DFT results

| Compound | Symmetry | System | Theory | Remark | Energy of formation [eV] |
|---|---|---|---|---|---|
| Pd$_{2}$Co$_{2}$Ti$_{3}$As$_{4}$ | Pm | neutral missing palladium atom (v$_{Pd}$) (10-fold site), relative to the pure elements, supercell of 33 atoms | DFT-HSE06 | doubtful: it includes the strain energy of another functional's geometry | 1.42 |